| Formula | Functional | Remark | Atomic exchange rate per path, adatom with surface atom, at 25 °C [s⁻¹] | Atomic exchange rate per path, adatom with surface atom, at 100 °C [s⁻¹] | Atomic exchange rate per path, adatom with surface atom, at 250 °C [s⁻¹] | Atomic exchange rate per path, adatom with surface atom, at 400 °C [s⁻¹] |
|---|---|---|---|---|---|---|
| single adsorbed Cu atom on Cu(100) surface-alloyed with Au to 25% of the top layer | transition-state theory on RPBE with r²SCAN+rVV10's prefactor | not checked against measurements; the added element's arrangement is assumed; the prefactor is assumed, and may be tenfold off | 1100 | 89000 | 1.4e+07 | 2.2e+08 |